Computed values

H–O bond cleavage in adsorbed OH, leaving H* and O*, on NiAl(110) with mixed Al/Ni termination by rev-vdW-DF2 -> O–H distance in the transition state, breaking bond 1.40 Å, magnitude of the imaginary frequency at the transition state in the rigid-slab approximation 1103 cm⁻¹, q_Bader(ads) at the TS -1.29 e, zero-point energy contribution to the forward activation barrier -0.16 eV
the reaction H2O* → OH* + H* on Si-terminated tetragonal WSi2(112) by rev-vdW-DF2 -> O–H distance in the transition state, breaking bond 1.27 Å, magnitude of the imaginary frequency at the transition state in the rigid-slab approximation 1232 cm⁻¹, q_Bader(ads) at the TS -0.45 e, zero-point energy contribution to the forward activation barrier -0.16 eV
the reaction MoO(NH3)(OH)* → MoO2(NH3)* + H* on Mo/N-terminated β-Mo2N(001) by rev-vdW-DF2 -> O–H distance in the transition state, breaking bond 1.34 Å, magnitude of the imaginary frequency at the transition state in the rigid-slab approximation 1438 cm⁻¹, q_Bader(ads) at the TS -0.76 e, zero-point energy contribution to the forward activation barrier -0.16 eV
the reaction H2O* → OH* + H* on Mo(110) precovered with 15.2 O per nm², 1.12 nm² cell by rev-vdW-DF2 (remark: the barrier may be too high, as the path starts above the reactants' lowest state; the surface itself rearranges; the layer rearranges into a higher form than its reference, and a lower one may exist) -> O–H distance in the transition state, breaking bond 1.46 Å, magnitude of the imaginary frequency at the transition state in the rigid-slab approximation 1283 cm⁻¹, q_Bader(ads) at the TS -0.38 e, zero-point energy contribution to the forward activation barrier -0.18 eV
CH2OH* → HCHO* + H* on the Sc/Si-terminated ScSi(010) surface (lattice constants c < a < b) by rev-vdW-DF2 -> O–H distance in the transition state, breaking bond 1.40 Å, magnitude of the imaginary frequency at the transition state in the rigid-slab approximation 1210 cm⁻¹, q_Bader(ads) at the TS -1.12 e, zero-point energy contribution to the forward activation barrier -0.18 eV
CH3C(CH3)OH* → CH3C(CH3)O* + H* on Ru(0001) by rev-vdW-DF2 -> O–H distance in the transition state, breaking bond 1.41 Å, magnitude of the imaginary frequency at the transition state in the rigid-slab approximation 1278 cm⁻¹, q_Bader(ads) at the TS -0.44 e, zero-point energy contribution to the forward activation barrier -0.22 eV
MeC(NMe)2* + CH3OH* → MeC(NMe)(NHMe)* + CH3O* on Ir(111), HMe-amd: N,N'-dimethylacetamidine, Me-amd: N,N'-dimethylacetamidinate by rev-vdW-DF2 -> O–H distance in the transition state, breaking bond 1.30 Å, forming N-H bond distance at the TS 1.20 Å, magnitude of the imaginary frequency at the transition state in the rigid-slab approximation 365 cm⁻¹, q_Bader(ads) at the TS -0.23 e, zero-point energy contribution to the forward activation barrier -0.10 eV
CHOH* → HCO* + H* on the Al-terminated θ-CuAl2(001) surface by rev-vdW-DF2 -> O–H distance in the transition state, breaking bond 1.36 Å, magnitude of the imaginary frequency at the transition state in the rigid-slab approximation 1166 cm⁻¹, q_Bader(ads) at the TS -1.92 e, zero-point energy contribution to the forward activation barrier -0.18 eV
the reaction CH3OH* → CH3O* + H* on W(110) by rev-vdW-DF2 -> O–H distance in the transition state, breaking bond 1.19 Å, magnitude of the imaginary frequency at the transition state in the rigid-slab approximation 1141 cm⁻¹, q_Bader(ads) at the TS -0.34 e, zero-point energy contribution to the forward activation barrier -0.18 eV
the reaction Me-amd* + H2O2* → HMe-amd* + OOH* on Cu(111), HMe-amd: N,N'-dimethylacetamidine, Me-amd: N,N'-dimethylacetamidinate by rev-vdW-DF2 -> O–H distance in the transition state, breaking bond 1.22 Å, forming N-H bond distance at the TS 1.29 Å, magnitude of the imaginary frequency at the transition state in the rigid-slab approximation 649 cm⁻¹, q_Bader(ads) at the TS -0.57 e, zero-point energy contribution to the forward activation barrier -0.07 eV
splitting of chemisorbed CHOH into adsorbed HCO and a hydrogen adatom on Al-terminated RuAl(100) by rev-vdW-DF2 -> O–H distance in the transition state, breaking bond 1.28 Å, magnitude of the imaginary frequency at the transition state in the rigid-slab approximation 1331 cm⁻¹, q_Bader(ads) at the TS -1.51 e, zero-point energy contribution to the forward activation barrier -0.15 eV
dissociation of adsorbed OH into H* and O* on Rh(111) at an O precoverage of 7.9 nm⁻², cell cross-section 1.01 nm^2 by rev-vdW-DF2 (remark: the layer rearranges into a higher form than its reference, and a lower one may exist; the search may have missed a lower arrangement of the layer) -> O–H distance in the transition state, breaking bond 1.40 Å, magnitude of the imaginary frequency at the transition state in the rigid-slab approximation 1289 cm⁻¹, q_Bader(ads) at the TS -0.51 e, zero-point energy contribution to the forward activation barrier -0.20 eV
elementary step H2O* + I* → HI* + OH* on Al/Ir-terminated IrAl(110) by rev-vdW-DF2 (remark: the saddle is mainly another motion than the bond's breaking) -> O–H distance in the transition state, breaking bond 3.23 Å, forming H-I bond distance at the TS 1.67 Å, magnitude of the imaginary frequency at the transition state in the rigid-slab approximation 57 cm⁻¹, q_Bader(ads) at the TS -0.64 e, zero-point energy contribution to the forward activation barrier -0.15 eV
reaction H2O* + Cl* → HCl* + OH* on Si/Ti-terminated C54-TiSi2(131) (axes a < b < c) by rev-vdW-DF2 (remark: freeing the products takes more than this barrier; a reactant or product has no intact minimum) -> O–H distance in the transition state, breaking bond 1.31 Å, forming H-Cl bond distance at the TS 1.49 Å, magnitude of the imaginary frequency at the transition state in the rigid-slab approximation 370 cm⁻¹, q_Bader(ads) at the TS -0.69 e, zero-point energy contribution to the forward activation barrier -0.16 eV
reaction Hacac* → acac* + H* on Ni/Si-terminated NiSi(111), Hacac: acetylacetone (enol), acac: acetylacetonate by rev-vdW-DF2 -> O–H distance in the transition state, breaking bond 1.34 Å, magnitude of the imaginary frequency at the transition state in the rigid-slab approximation 945 cm⁻¹, q_Bader(ads) at the TS -1.68 e, zero-point energy contribution to the forward activation barrier -0.18 eV
acac_ad + H2O_ad → Hacac_ad + OH_ad on the (111) surface of Ni, Hacac: acetylacetone (enol), acac: acetylacetonate by rev-vdW-DF2 -> O–H distance in the transition state, breaking bond 1.20 Å, forming O-H bond distance at the TS 1.22 Å, magnitude of the imaginary frequency at the transition state in the rigid-slab approximation 696 cm⁻¹, q_Bader(ads) at the TS -1.01 e, zero-point energy contribution to the forward activation barrier -0.12 eV
CH2C(CH)OH* → CH2C(CH)O* + H* on Pt(111) by rev-vdW-DF2 -> O–H distance in the transition state, breaking bond 1.42 Å, magnitude of the imaginary frequency at the transition state in the rigid-slab approximation 802 cm⁻¹, q_Bader(ads) at the TS 0.00 e, zero-point energy contribution to the forward activation barrier -0.18 eV
splitting of chemisorbed CHOH into adsorbed HCO and a hydrogen adatom on Si-terminated NbSi2(10-12) by rev-vdW-DF2 (remark: the surface itself rearranges) -> O–H distance in the transition state, breaking bond 1.36 Å, magnitude of the imaginary frequency at the transition state in the rigid-slab approximation 1359 cm⁻¹, q_Bader(ads) at the TS -1.38 e, zero-point energy contribution to the forward activation barrier -0.19 eV
dissociation of adsorbed H2O into adsorbed OH and H on the Co/Si-terminated CoSi(100) surface by rev-vdW-DF2 -> O–H distance in the transition state, breaking bond 1.27 Å, magnitude of the imaginary frequency at the transition state in the rigid-slab approximation 1201 cm⁻¹, q_Bader(ads) at the TS -0.40 e, zero-point energy contribution to the forward activation barrier -0.18 eV
the reaction CH2OH* → HCHO* + H* on Si-terminated PtSi(011) (axes b < a < c) by rev-vdW-DF2 -> O–H distance in the transition state, breaking bond 1.31 Å, magnitude of the imaginary frequency at the transition state in the rigid-slab approximation 1047 cm⁻¹, q_Bader(ads) at the TS -0.90 e, zero-point energy contribution to the forward activation barrier -0.15 eV
H2O* + O* → 2 OH* on the Si-terminated Mo3Si(110) surface by rev-vdW-DF2 -> O–H distance in the transition state, breaking bond 1.22 Å, forming H-O bond distance at the TS 1.22 Å, magnitude of the imaginary frequency at the transition state in the rigid-slab approximation 746 cm⁻¹, q_Bader(ads) at the TS -1.38 e
splitting of chemisorbed CHOH into adsorbed HCO and a hydrogen adatom on Si-terminated NiSi2(111) by rev-vdW-DF2 -> O–H distance in the transition state, breaking bond 1.26 Å, magnitude of the imaginary frequency at the transition state in the rigid-slab approximation 1219 cm⁻¹, q_Bader(ads) at the TS -0.73 e, zero-point energy contribution to the forward activation barrier -0.19 eV
the reaction CH3C(C)OH* → CH3C(C)O* + H* on Ru/Si-terminated CsCl-type RuSi(110) by rev-vdW-DF2 -> O–H distance in the transition state, breaking bond 1.49 Å, magnitude of the imaginary frequency at the transition state in the rigid-slab approximation 697 cm⁻¹, q_Bader(ads) at the TS -0.98 e, zero-point energy contribution to the forward activation barrier -0.19 eV
dissociation of CH2OH* into HCHO* and H* on Si-terminated hexagonal MoSi2(10-11) by rev-vdW-DF2 -> O–H distance in the transition state, breaking bond 1.30 Å, magnitude of the imaginary frequency at the transition state in the rigid-slab approximation 1362 cm⁻¹, q_Bader(ads) at the TS -1.08 e, zero-point energy contribution to the forward activation barrier -0.20 eV